crystal & symmetry & case & method & remark & result \\
\hline
Y4Zn3Ga & R-3m & - & DFT-r2SCAN & - & lattice constant a 5.039 Å; lattice constant c 24.74 Å; density 5.689 g/cm³; mean distance to the nearest neighbour 3.060 Å; shortest distance from Y to its first shell of neighbours 3.033 Å; longest distance from Y to its first shell of neighbours 3.155 Å \\
Hg2Cd3Se3Te2 & Cm & on the lattice of Hg2Zn3Se3Te2 & DFT-HSE06 & - & calculated band gap 0.93 eV \\
Au5In2Sn2 & P-3m1 & - & DFT-HSE06 & - & calculated band gap 0.00 eV \\
Co9InSn2 & P-3m1 & on the lattice of Co9AuSn2 & DFT-PBEsol & - & density of states within about 0.4 eV of the Fermi level 1.327 states/eV per atom; spin polarisation near the Fermi level -68.06 %; largest spin moment on one atom 1.695 μB \\
ZrAgGe2 & P4/nmm & - & DFT-PBEsol & - & calculated band gap 0.00 eV \\
Ga3Al2P3As2 & R3m & on the lattice of In3Al2P3As2 & DFT (LDA) & - & calculated band gap 0.37 eV \\
V3Ta5 & P4/mmm & -1% biaxial strain in the (001) plane & DFT-PBEsol & doubtful & energy relative to the unstrained cell 3.207 meV/atom \\
B2PAs & R3m & +2.4% biaxial strain in the (10-10) plane & DFT-HSE06 & - & mean electron effective mass 0.29 m_e \\
Rb2CaZn2S4 & C2/m & - & DFT-r2SCAN & - & bulk modulus 33 GPa \\
LaAuGa2Al4 & P4/mmm & - & MACE-MPA-0 (machine-learned potential) & - & volume 19.7 Å³/atom \\
Sr3CaHg4O8 & Pm & - & vdW-DF2 & - & mean electron effective mass 0.36 m_e \\
YC & F-43m & - & HISS+SOC & - & density of states within about 0.2 eV of the Fermi level 0.918 states/eV per atom; mean Fermi velocity 3.861 10⁵ m/s; energy relative to the Cmcm structure 709.4 meV/atom \\